DFT results

- amorphous MgAl2O4, one Kr atom, at one cell's lowest site, centred 2.31 Å from the nearest atom of the undisturbed glass, closest contact Kr to Mg 2.60 Å, at rest: r2SCAN+rVV10 (remark: a learned potential made the glass; bonds of the glass change) q_Bader(Kr) -0.02 e, maximum displacement d_max of any glass atom 0.46 Å, E_strain (glass) 0.48 eV